Simulation summary

We ran BEEF-vdW on rev-vdW-DF2 geometries on an ordered monolayer of the phosphonic acid C6H7O3P (R-PO(OH)2 → RPO3H* + H*, R = phenyl, H* on a surface anion) on bare rutile SnO2(110) (Γ = 2.33 molecules nm⁻², 1/cell) (remark: this kind of calculation missed its lab check; sensitive to the slab's thickness; such changes were mostly too negative; protons moved, so the layer isn't quite the equation's product) and found that its work function change upon coating (vacuum level shift, no band bending) is -1.31 eV.
When an ordered monolayer of the thiol C8H18S (R-SH → RS* + H*, R = octyl, H* on a surface anion) on bare Ga2O3(010) in its β phase (Γ = 2.91 molecules nm⁻², 2/cell) is calculated with rev-vdW-DF2 (remark: this kind of calculation missed its lab check; such changes were mostly too negative), the work function change upon coating (vacuum level shift, no band bending) is -1.10 eV.
When an ordered monolayer of the alkyne C12H5F17 (R-C≡CH → RCC* + ½ H2, R = 1H,1H,2H,2H-perfluorodecyl) on pristine (111) facet of Al (Γ = 2.42 molecules nm⁻², 1/cell) is calculated with optB88-vdW on rev-vdW-DF2 geometries (remark: this kind of calculation missed its lab check; such changes were mostly too negative; noisy by about 0.05 eV; a thicker slab binds a little more weakly), the ΔWF upon coating is 0.13 eV.
We ran BEEF-vdW on rev-vdW-DF2 geometries on an ordered monolayer of the sulfonic acid C18H38O3S (R-SO3H → RSO3* + ½ H2, R = octadecyl) on pristine (100) face of TiN (Γ = 4.48 molecules nm⁻², 2/cell) (remark: this kind of calculation missed its lab check; such changes were mostly too negative) and found that its ΔWF upon coating is 0.86 eV.
We ran rev-vdW-DF2 on an ordered monolayer of the alkyne C20H38 (R-C≡CH → RCC* + ½ H2, R = octadecyl) on pristine (0001) facet of Co (Γ = 5.44 molecules nm⁻², 2/cell) (remark: this kind of calculation missed its lab check; such changes were mostly too negative) and found that its ΔWF upon coating is -1.43 eV.
We ran BEEF-vdW on rev-vdW-DF2 geometries on an ordered monolayer of the phosphonic acid C6H7O3P (R-PO(OH)2 → RPO3H* + ½ H2, R = phenyl) on pristine (110) facet of W (Γ = 4.04 molecules nm⁻², 2/cell) (remark: this kind of calculation missed its lab check; such changes were mostly too negative; a ring has leant over, and binds through its carbons; a proton has passed between the heads, so the equation gives their average form) and found that its ΔWF upon coating is -0.43 eV.
We ran rev-vdW-DF2 on an ordered monolayer of the sulfonic acid C18H38O3S (R-SO3H → RSO3* + H*, R = octadecyl, H* on a surface anion) on pristine α-Al2O3(1-102) (Γ = 4.11 molecules nm⁻², 1/cell) (remark: this kind of calculation missed its lab check; such changes were mostly too negative) and found that its work function change upon coating (vacuum level shift, no band bending) is -1.16 eV.
When an ordered monolayer of the phosphonic acid C12H27O3P (R-PO(OH)2 → RPO3H* + ½ H2, R = dodecyl) on pristine (111) facet of Pt (Γ = 5 molecules nm⁻², 1/cell) is calculated with r2SCAN+rVV10 on rev-vdW-DF2 geometries (remark: this kind of calculation missed its lab check; such changes were mostly too negative; includes a rearrangement of the surface), the ΔWF upon coating is -2.30 eV.
We ran r2SCAN+rVV10 on rev-vdW-DF2 geometries on an ordered monolayer of the carboxylic acid C7H6O2 (R-COOH → RCOO* + ½ H2, R = phenyl) on bare θ-TaN(0001), ending in Ta (3.84 molecules per nm², 2 per cell) (remark: this kind of calculation missed its lab check; such changes were mostly too negative; a carboxylate has bent over, and binds through its carbon too; a ring has leant over, and binds through its carbons) and found that its ΔWF upon coating is -1.89 eV.
We ran rev-vdW-DF2 on an ordered monolayer of the carboxylic acid C19H38O2 (R-COOH → RCOO* + ½ H2, R = octadecyl) on pristine (0001) facet of Ru (Γ = 3.97 molecules nm⁻², 1/cell) (remark: this kind of calculation missed its lab check; such changes were mostly too negative) and found that its ΔWF upon coating is -1.71 eV.
We ran optB88-vdW on rev-vdW-DF2 geometries on an ordered monolayer of the carboxylic acid C7HF5O2 (R-COOH → RCOO* + H*, R = pentafluorophenyl, H* on a surface anion) on ZrO2(-111) (monoclinic, clean surface) (Γ = 3.38 molecules nm⁻², 3/cell) (remark: this kind of calculation missed its lab check; such changes were mostly too negative) and found that its work function change upon coating (vacuum level shift, no band bending) is -0.11 eV.
When an ordered monolayer of the carboxylic acid C12H24O2 (R-COOH → RCOO* + ½ H2, R = undecyl) on pristine (110) facet of Ta (Γ = 3.72 molecules nm⁻², 2/cell) is calculated with optB88-vdW on rev-vdW-DF2 geometries (remark: this kind of calculation missed its lab check; such changes were mostly too negative; noisy by about 0.05 eV; a carboxylate has bent over, and binds through its carbon too), the ΔWF upon coating is -1.22 eV.